formula & symmetry & method & calculated band-gap energy [eV] & experiment \\
\hline
triclinic Ag$_{16}$B$_{15}$NO$_{32}$ & P1, triclinic & r2SCANh & 1.75 & - \\
tetragonal LuNpO$_{4}$ & I4$_{1}$/amd, tetragonal & HSE & 2.65 & - \\
orthorhombic Mn$_{2}$Si & Cmcm, orthorhombic & HSE & 0.00 & - \\
rhombohedral VMnCo$_{3}$Si & R3m, rhombohedral & r²SCAN & 0.00 & - \\
tetragonal ThHfO$_{4}$ & I4$_{1}$/a, tetragonal & r2SCAN+rVV10 & 5.28 & - \\
trigonal Sr$_{2}$MgCl$_{6}$ & P$\bar{3}$, trigonal & HSE & 6.50 & - \\
InAlN2 & Pmc21 & G0W0 with spin-orbit coupling & 2.84 & Al0.5In0.5N (alloy, wurtzite, P63mc): optical gap 2.56 eV (film, sputtered on sapphire, degenerate n-type 10^20-10^21 cm-3, Burstein-Moss shifted) \\
orthorhombic arsenic(V) oxide (As$_{2}$O$_{5}$) & P2$_{1}$2$_{1}$2$_{1}$, orthorhombic & HSE & 3.76 & - \\